At the DFT (r2SCAN) level, Sr2YSnN3 (P21/m) shows a volume per atom of 19.1 Å^3/atom.
At the r2SCAN+rVV10 level, BiTi₂O₆ (P1̄) shows a volume per atom of 11.7 Å^3/atom.
At the r2SCAN+U level, Cu₂VO₃ (C2/m) shows a volume per atom of 11.1 Å^3/atom.
At the DFT (r2SCAN) level, MnAlO₃ (Pnma) shows a volume per atom of 9.7 Å^3/atom.